First-principles data

At the rev-vdW-DF2//r2SCAN+rVV10 level, the reaction N-H* + HfCp(NMe2)3 → N-Hf(C5H5)(NMe2)2* + HNMe2 (HfCp(NMe2)3 = (cyclopentadienyl)tris(dimethylamido)hafnium) at a full inhibitor layer of acetic acid (bound by AcOH + NH2* → C2H3O2* + NH3; 4.3 per nm²) on a-Si$_3$N$_4$ surface bearing 4.3 NH$_2$ groups and 4.3 NH groups per nm² (1.16 nm² cell) (remark: not checked against measurements; from a constrained structure, not a true saddle; its edge-sharing tetrahedra may be unusually reactive; one patch of a glass that a learned potential made; the slab has a lower form) shows an apparent activation energy relative to the separated reactants of 1.46 eV, an E$_{TS}$ − E$_{IS}$, with the adsorbed state as initial state (IS) of 2.22 eV and a TS energy on the inhibited surface relative to that on the uninhibited surface, each at its best site of 1.76 eV.
According to optB88-vdW//rev-vdW-DF2, the reaction CCC* → C2* + C* on Ni-terminated δ-Ni2Si(100) (axes b < a < c) (remark: the same calculation in rev-vdW-DF2 missed its lab check; the surface itself rearranges) has an activation barrier relative to the adsorbed reactant of 1.48 eV.
According to rev-vdW-DF2//r2SCAN+rVV10, the reaction Cl(g) → Cl(surface) on (010) surface of NiSi (indexed in Pnma with b as the shortest axis), initially clean, following adsorption of 3.5 chlorine atoms per nm² (1.13 nm² cell) (remark: not checked against measurements; the starting surface has a lower form) has an average reaction energy from zero to this coverage of -3.64 eV.
According to DFT-r2SCAN, an O atom (bonded to 4 Ga; 3.50 Å from the defect) at an O vacancy (charge +2; the missing O was bonded to 3 Ga; nearest metals Ga at 2.2 Å, Ga at 2.3 Å, Ga at 2.7 Å, Ga at 3.3 Å and Ga at 3.8 Å) in non-crystalline Ga$_2$O$_3$ (remark: such values missed their lab check; a learned potential made the glass) has an oxygen-17 quadrupolar coupling C_Q of 2.86 MHz and an electric field gradient asymmetry parameter of 0.62.
At the CCSD(T)//ωB97X-D3(BJ) level, the reaction GeClBr$_3$(g) + e⁻ → GeBr$_3$(g) + Cl⁻(g) (remark: not checked against measurements) shows a thermochemical threshold E$_{th}$(0 K) of 0.17 eV.
At the rev-vdW-DF2 level, MoF$_3$* on Si-terminated Mo$_5$Si$_3$(110) (remark: this method missed its lab check on binding energies) shows a ΔG$_{ads}$ (harmonic approximation, 200 °C, 10 Pa) of -1.93 eV, a ΔG$_{ads}$ (harmonic approximation, 300 °C, 10 Pa) of -1.64 eV and a ΔG$_{ads}$ (harmonic approximation, 400 °C, 10 Pa) of -1.35 eV.
At the DFT-r2SCAN level, interstitial O in amorphous In-Ga-Zn-O with an In:Ga:Zn atomic ratio of 5:1:6 (at a site where it rests at charge 0 as a peroxide ion, with O bonded to In at 2.20 Å, In at 2.28 Å, In at 2.55 Å, and O bonded to In at 2.23 Å, In at 2.28 Å, Zn at 2.40 Å) (remark: a learned potential made the glass; not checked against measurements, and a related check on crystals missed; one site in one model; includes a lasting rearrangement of the glass) shows a trap level E$_t$ − E$_v$ (0/2−) of 0.61 eV.
According to DFT-HSE06, Al on Ge's site in α-quartz GeO2 (P3121) (in its lowest form at each charge) (remark: the supercell may bias an open shell's anisotropy; not checked against measurements) has a minimum eigenvalue of the elastic dipole tensor P(q = +1), electron chemical potential at the VBM (positive for a defect that expands the host) of 0.2 eV, a middle principal elastic dipole moment at charge +1, Fermi level at VBM (sign convention: positive expands the crystal) of 0.3 eV and a largest elastic dipole eigenvalue at charge +1, Fermi energy at the valence-band maximum (positive if the lattice expands) of 2.8 eV.